DFT (r2SCAN) run on Li4O6(11-1) surface (space group Cc), O-terminated, with LiO2 beneath and, on the other side, terminated by 2 O, with 2 Li beneath finished: mean surface energy γ = 0.34 J/m^2, isotropic part of the mean tensile surface stress = -0.3 N/m
DFT (r2SCAN) run on B2FeIr5Mg2(310) surface (space group P4/mbm), Mg-terminated, with Mg and B beneath and, on the other side, Fe2Ir2B2-terminated, with Mg beneath finished: mean surface energy γ = 2.37 J/m^2, isotropic part of the mean tensile surface stress = 1.6 N/m
DFT (r2SCAN) run on CrMo4Si3(110) surface (space group I4/mcm), terminated by 2 Si, with 2 Mo beneath and, on the other side, terminated by 2 Mo, with Si beneath finished: mean surface energy γ = 2.50 J/m^2, isotropic part of the mean tensile surface stress = 3.3 N/m
DFT (r2SCAN) run on MnNb6Rh(110) surface (space group Pm-3), terminated by 2 Nb, with 2 Nb and MnRh beneath and, on the other side, terminated by 2 Nb, with MnRh beneath finished: mean surface energy γ = 2.73 J/m^2, isotropic part of the mean tensile surface stress = 1.8 N/m
DFT (r2SCAN) run on Y2NiCu (space group Amm2), (001) surface, ending in Y over Ni and, on the other side, ending in Y over Cu finished: mean surface energy γ = 0.97 J/m^2, isotropic part of the mean tensile surface stress = 1.1 N/m
r²SCAN+U run on Mn3NbO16P4(01-1) surface (space group P1), terminated by half a layer of O, with P and O beneath and, on the other side, terminated by half a layer of O, with Mn beneath finished: mean surface energy γ = 0.69 J/m^2, bulk CBM minus lowest unoccupied surface-state energy = 0.56 eV, isotropic part of the mean tensile surface stress = -0.6 N/m
DFT (r2SCAN) run on NaS2V(01-15) surface (space group R3m), VS2-terminated, with Na beneath and, on the other side, Na-terminated, with VS2 and Na beneath finished: mean surface energy γ = 0.49 J/m^2, isotropic part of the mean tensile surface stress = 1.1 N/m
DFT (r2SCAN) run on HfInPd2(111) surface (space group Fm-3m), In-terminated, with Pd beneath and, on the other side, Pd-terminated, with Hf beneath finished: mean surface energy γ = 1.66 J/m^2, isotropic part of the mean tensile surface stress = 1.3 N/m
DFT (r2SCAN) run on Ni3O16P4Sn(001) surface (space group Pm), O-terminated, with P, O, 2 O, Ni, Ni, 2 O, O, P, O, O, P, O, 2 O and Sn beneath and, on the other side, O-terminated, with P, O, 2 O and Ni beneath (remark: The electron affinity lies outside the usual range, so it may be wrong) finished: mean surface energy γ = 0.85 J/m^2, isotropic part of the mean tensile surface stress = 0.7 N/m
DFT (r2SCAN) run on Fe7Si(001) surface (space group I4/mmm), FeSi-terminated, with 2 Fe beneath and, on the other side, terminated by 2 Fe, with 2 Fe and 2 Fe beneath finished: mean surface energy γ = 2.20 J/m^2, isotropic part of the mean tensile surface stress = 2.0 N/m
r²SCAN+U run on CaMoO3(100) surface (space group P21/c), O-terminated, with Mo and O beneath and, on the other side, CaO-terminated, with O beneath finished: mean surface energy γ = 1.32 J/m^2, bulk CBM minus lowest unoccupied surface-state energy = 0.51 eV, isotropic part of the mean tensile surface stress = 1.1 N/m
DFT (r2SCAN) run on Co3IrZr2(0001) surface (space group R-3m), terminated by half a layer of Zr, with Ir beneath and, on the other side, terminated by half a layer of Zr, with 3 Co beneath finished: mean surface energy γ = 2.39 J/m^2, isotropic part of the mean tensile surface stress = 2.6 N/m
DFT (r2SCAN) run on Ba4CaMg (space group P4/mmm), (101) surface, ending in CaMg over Ba and, on the other side, ending in Ba over Ba and Ba finished: mean surface energy γ = 0.39 J/m^2, isotropic part of the mean tensile surface stress = 0.2 N/m
r²SCAN+rVV10 run on AgAlSeTe(11-1) surface (space group Cc), Ag-terminated, with Se beneath and, on the other side, Te-terminated, with Al beneath finished: mean surface energy γ = 0.49 J/m^2, isotropic part of the mean tensile surface stress = 0.1 N/m
DFT (r2SCAN) run on CuNi2Zn3(001) surface (space group P4/mmm), Cu-terminated, with Zn beneath and, on the other side, Zn-terminated, with Ni, Zn and Ni beneath finished: mean surface energy γ = 1.44 J/m^2, isotropic part of the mean tensile surface stress = 1.9 N/m
DFT (r2SCAN) run on Ir3Si4(100) surface (space group Pnma), Si-terminated, with Si and 2 Ir beneath and, on the other side, Si-terminated, with Ir beneath finished: mean surface energy γ = 1.95 J/m^2, isotropic part of the mean tensile surface stress = 0.3 N/m